Simulation summary

formula	space group	case	method	remark	result
MgRuPtAl	F$\bar{4}$3m	-	DFT (r2SCAN)	-	ρ 10.22 g/cc; average nearest-neighbor distance 2.637 Å; a-axis lattice constant 6.089 Å; Ru-site bond length averaged over the 8 nearest neighbours 2.637 Å
Y3Au2Ga	P4/mmm	-	r2SCAN+SOC	-	average volume per atom 22.9 Å^3/atom
Ag$_2$GeS$_2$Se	Cmc2$_1$	-	evGW0@r2SCAN	-	calculated bandgap 1.52 eV
L21 MnPd$_2$In	-	-	DFT (r2SCAN)	-	calculated bandgap 0.00 eV
VTe$_2$	P$\bar{3}$m1	+1.2% shear strain between [1-100] and [0001]	HISS	-	magnetization M 0.54 μ_B/atom
AsSBr	P6$_3$mc	-	rev-vdW-DF2	-	elastic stiffness constant C$_{13}$ 10.14 GPa; elastic stiffness constant C$_{33}$ 30.24 GPa; elastic stiffness constant C$_{44}$ 8.11 GPa; VRH Poisson's ratio 0.277
CaTiAu2Ge	I-4m2	-	optB88-vdW	-	formation energy per atom -0.54 eV per atom
RbBaSrO$_6$Br	R3m	-	r2SCAN+D3(BJ)	-	effective mass of electrons 0.72 mₑ
Co$_5$Pd	P$\bar{3}$m1	at 10 GPa	DFT (LDA)	-	magnetization M 1.39 μ_B/atom
Ni$_4$Sn$_5$Ge$_3$	P$\bar{4}$3m	-	DFT-PBEsol	-	average volume per atom 18.1 Å^3/atom
Pb4ZnS5	R-3m	-	DFT-PBEsol	without LO-TO splitting	maximum zone-center phonon frequency (no LO-TO splitting) 246 cm-1
Hf$_4$AuGeN$_2$	P$\bar{6}$m2	-	hybrid DFT (HSE06)	-	DOS within ~0.2 eV of E$_F$ 0.292 states/eV per atom
ScNbRu$_4$	F$\bar{4}$3m	-	DFT (r2SCAN)	-	average volume per atom 15.7 Å^3/atom
TaAu$_5$	C2/m	+1.5% biaxial strain in the (001) plane	EAM (force field)	doubtful: it relaxed to a cell whose proportions differ from the given one's by over 8%	total energy per atom referenced to zero strain 4.317 meV per atom; half-trace of the in-plane stress tensor (compression negative) 2.597 GPa
MgCdZn2S4	I-42m	-	DFT-PBEsol	-	elastic stiffness constant C$_{13}$ 58.64 GPa; elastic stiffness constant C$_{33}$ 92.33 GPa; elastic stiffness constant C$_{44}$ 33.13 GPa; VRH Poisson's ratio 0.341; longitudinal acoustic velocity (polycrystalline average) 5.103 km/s; speed of sound (shear waves, polycrystal) 2.507 km/s
Zn2TaN3	Cmc21	-	DFT (r2SCAN)	-	average volume per atom 12.6 Å^3/atom